tetragonal Li₂BeSiSe₄ (space group I-4); GGA-PBEsol; hole mass (harmonic mean over directions): 0.452 m_e; shear modulus (Hill average): 19.72 GPa; Young's modulus (Hill average): 51.38 GPa; elastic constant C11: 67.67 GPa; elastic constant C12: 25.07 GPa
LaCoNiP2 (space group I-4m2), -1% biaxial strain in the (001) plane; r²SCAN; lattice constant a: 3.769 Å; density: 6.602 g/cm³; mean distance to the nearest neighbour: 2.406 Å; shortest distance from La to its first shell of neighbours: 3.126 Å; longest distance from La to its first shell of neighbours: 3.391 Å; strain normal to the (001) plane: 1.341 %
tetragonal AgZn₂GaSe₄ (space group I-42m); optB86b-vdW+U; calculated smallest direct gap: 0.838 eV
rhombohedral GaB₃N₃P (space group R3m); GGA-PBEsol; energy of formation: -0.51 eV/atom
triclinic Zn₃CdBi₂P₂N₈ (space group P1); HSE; volume: 12.8 Å³/atom
hexagonal Nd₂AuZnSi₂ (space group P-6m2), pressure: 4 GPa; PBEsol+U; density of states within about 0.2 eV of the Fermi level: 0.619 states/eV per atom; spin polarisation near the Fermi level: 11.64 %; largest spin moment on one atom: 2.955 μB
hexagonal ScC₂ (space group P6/mmm); PET-OMAD-S (machine-learned potential) (remark: doubtful: it relaxed to a cell whose proportions differ from the given one's by over 8%; without LO-TO splitting); top optical phonon: 724 cm-1
rhombohedral Mg₄PdAg₂ (space group R-3m); r²SCAN; volume: 19.1 Å³/atom
orthorhombic BrF₅ (space group Cmc2₁); HSE06+D3(BJ); lowest optical phonon at the zone centre (negative if imaginary): -26.20 cm⁻¹
tetragonal TaAgZnIn (space group P4mm), at the lattice parameters of ZrAgZnIn; HISS; lowest optical phonon at the zone centre (negative if imaginary): 68.57 cm⁻¹
rhombohedral HgIn₄Sb₄S (space group R3m), +1% [1-100] uniaxial strain; HSE; calculated smallest direct gap: 0.154 eV; energy relative to the unstrained cell: 0.439 meV/atom; uniaxial stress, positive in tension: 0.404 GPa
hexagonal V₄AuC₂S (space group P-6m2); r²SCAN; phonon-limited resistivity at 300 K: 55.9 μΩ cm
monoclinic SrZnP (space group C2/m); GGA-PBEsol (remark: doubtful); mean electronic relative permittivity: 11.79; long-wavelength refractive index (mean over directions): 3.434
hexagonal KIF₂ (space group P6₃/mmc); PBEsol+D3(BJ); elastic constant C44: -4.80 GPa
Al6As5Sb (space group C222), at 1 GPa; r²SCAN (remark: without LO-TO splitting); top optical phonon: 391 cm-1
ZrWMo2 (space group Fm-3m); MACE-MPA-0 (machine-learned potential); shear modulus (Hill average): 75.21 GPa; Young's modulus (Hill average): 206.0 GPa; elastic constant C11: 452.3 GPa; elastic constant C12: 168.7 GPa; elastic constant C44: 47.77 GPa; Poisson's ratio (Hill average): 0.370